First-principles data

| Formula | Space group | Case | Theory | Remark | Result |
|---|---|---|---|---|---|
| barium nickel molybdenum oxide (BaNiMo2O8) | R-3 | - | r2SCAN+U | - | mean on site force constant (Ba) 54 N/m; mean on site force constant (Ni) 182 N/m; mean on site force constant (Mo) 946 N/m; mean on site force constant (O) 256 N/m |
| Ho2ZnS4 | Pnma | at 300 K | r²SCAN | - | frequency below which heat is carried in 100 nm grains (50%) 43 cm-1; frequency below which heat is carried in 100 nm grains (90%) 102 cm-1 |
| Ba<sub>2</sub>Sb<sub>2</sub>O<sub>2</sub>Se<sub>3</sub> | C2/m, monoclinic | - | HSE | - | electronic permittivity 8.74; refractive index 2.96; birefringence 1.375; reflectance below the gap 0.245; electronic polarisability 39.8 Å³ per formula unit |
| HgAg<sub>2</sub>SiTeS<sub>3</sub> | Cm, monoclinic | - | r2SCAN+rVV10 and r2SCAN | - | strongest Raman line 172 cm-1; strongest Raman line percent of area 22; strongest Raman line efficiency 2000 ×10⁻⁹ per cm per sr; total Raman efficiency 9100 ×10⁻⁹ per cm per sr; mean electronic permittivity 7.83 |
| HfCrCuS<sub>4</sub> | Imma, orthorhombic | - | r²SCAN | - | vibrational free energy (50 K) 41 meV/atom; vibrational free energy (100 K) 38 meV/atom; vibrational free energy (200 K) 23 meV/atom; vibrational free energy (298 K) -2 meV/atom; vibrational free energy (600 K) -118 meV/atom; vibrational free energy (1000 K) -332 meV/atom |
| Cu<sub>3</sub>PO<sub>4</sub> | P-43m, cubic | p-type transport | HSE06+SOC | - | Seebeck coefficient at 900 K (doping 1e+18 per cm³) 645 μV/K; Seebeck coefficient at 900 K (doping 1e+19 per cm³) 605 μV/K; Seebeck coefficient at 900 K (doping 1e+20 per cm³) 409 μV/K; Seebeck coefficient at 900 K (doping 1e+21 per cm³) 214 μV/K |
| BaMgSiS4 | P21/m | - | r²SCAN | without LO-TO splitting | highest zone-center phonon 575 cm-1 |
| CrTl<sub>2</sub>NaF<sub>6</sub> | Fm-3m, cubic | - | r2SCAN+U | - | rms displacement along one axis at 0 K (Na) 0.063 Å; rms displacement along one axis at 0 K (Tl) 0.043 Å; rms displacement along one axis at 0 K (Cr) 0.041 Å; rms displacement along one axis at 0 K (F) 0.070 Å |
| V<sub>8</sub>ZnMg<sub>3</sub>O<sub>16</sub> | C2, monoclinic | evaluated at temperature T = 600 K | r2SCAN+U | - | median free path (heat carriers) 80 nm; median speed (heat carriers) 4.1 km/s; median lifetime (heat carriers) 14 ps |
| Cd4SeS3 | Pmn21 | holes | HSE06+SOC | - | Seebeck coefficient at 600 K (doping 1e+18 per cm³) 646 μV/K; Seebeck coefficient at 600 K (doping 1e+19 per cm³) 449 μV/K; Seebeck coefficient at 600 K (doping 1e+20 per cm³) 259 μV/K; Seebeck coefficient at 600 K (doping 1e+21 per cm³) 109 μV/K |
| CdPbO<sub>3</sub> | Pnma, orthorhombic | - | r2SCAN+SOC | The undoped crystal's own electrons and holes change the coefficient by 10 μV/K or more up to 10¹⁹ per cm³ at 300 K, up to 10²⁰ at 600 K and up to 10²¹ at 900 K, and the second set's often at heavier doping and lower temperature too. Those values, of which some even have their sign reversed, hang on the gap, and on giving electrons and holes the same relaxation time. r2SCAN usually makes a gap too narrow. HSE06 gives these bands a gap of 0.80 eV | undoped conductivity over relaxation time (c, 300 K) 0.14 ×10¹⁸ per Ω m s; undoped conductivity over relaxation time (c, 600 K) 1.8 ×10¹⁸ per Ω m s; undoped conductivity over relaxation time (c, 900 K) 4.6 ×10¹⁸ per Ω m s |
| BaCuO2 | Cmcm | at 600 K | r²SCAN | - | lattice thermal conductivity (a) 1.4 W/(m K); lattice thermal conductivity (b) 1.4 W/(m K); lattice thermal conductivity (c) 2.8 W/(m K) |